First-principles data

1. InGaZnO₄ (amorphous, low density, 5.24 g/cm³), O atom (bonded to 3 In and 1 Zn; 3.84 Å from the defect) at an O vacancy (charge 0; the missing O was bonded to 1 In, 1 Ga and 1 Zn; nearest metals Zn at 1.7 Å, In at 1.7 Å, Ga at 2.8 Å, In at 3.1 Å and Ga at 3.3 Å): LAK on r2SCAN geometries (remark: such values missed their lab check; a learned potential made the glass) ¹⁷O quadrupolar coupling constant C_Q 2.03 MHz